DFT results

| Crystal | Space group | Method | Result |
|---|---|---|---|
| V3IBr7 | Cm | r2SCAN+U+rVV10 | mean electron effective mass 6.40 electron masses |
| Ni2CuS4 | Fd-3m | HSE06 | calculated band gap 0.0 eV |
| NaO2 | Pnnm | r2SCAN | bulk modulus 36 GPa |
| Rh2GaSe4 | Fd-3m | HSE06 | calculated band gap 0.0 eV |